We ran PBEsol on GaAl₃O₆ (R3̄) (-3% [0001] uniaxial strain) and found that its strain energy is 8.160 meV atom⁻¹ and its uniaxial stress (tension positive) is -8.882 GPa. When anti-Ruddlesden–Popper Ca₄Bi₂O (+3% axial strain along [001] at fixed cross-section) is calculated with MACE-MPA-0+D3(BJ) (machine-learned potential), the strain energy is 5.383 meV atom⁻¹ and the uniaxial stress (tension positive) is 2.116 GPa.